First-principles data

GaAl3P2As2 (space group P-1) by LDA (remark: doubtful: it includes the strain energy of another functional's geometry) -> energy of mixing from Ga2PAs and Al2PAs in the P21/m structure -5.083 meV/atom